DFT results

Task: estimate the ωB97M-V/C-PCM//B3LYP-D4 result for the aqueous cleavage of the Si-O bond of Si(CH3)3-OSiH3 (a cluster model of a low-k organosilicate) by water (helped by NH3) (3 further explicit waters, etchant at 1 mol/L, an alternative to the lowest path found, associative path) (remark: this method missed its lab check).
Answer: Gibbs free energy barrier at 25 °C (largest rise from the reactants or any preceding minimum) 103.2 kJ mol⁻¹